- m-hafnium(IV) oxide, rhodium-for-hafnium substitution (Rh_Hf), net spin 0 μB at charge -3 and 1 μB at charge -4, in a metastable form at charge -3: r2SCAN (remark: a lower electronic state was found; one charge is never the lowest (negative U); the host also self-traps holes; such energies were too low in their lab check) vertical transition energy for radiative hole capture, initial charge state -4 2.58 eV